Calculated properties

GeIrLa (space group P213)
functional: HSEsol+SOC
theoretical band gap: 0.00 eV
experimental value: GeIrLa (tI12 (LaPtSi), I41md): band gap 0 eV (a metal, no gap)